{"compound": "one Cl atom replacing one O atom in a-InGaZnO4", "system": "averaged over sites", "method": "HSE06 (relaxed in HSE06)", "remark": "a learned potential made the glass; not checked against measurements", "reaction energy of filling the O vacancy (negative if favourable) (from ½Cl2, charge 0 when empty and +1 when filled, Fermi level at the conduction band minimum) [eV]": -1.68, "reaction energy of filling the O vacancy (negative if favourable) (from ½Cl2, charge +2 when empty and +1 when filled, Fermi level at the conduction band minimum) [eV]": -1.84}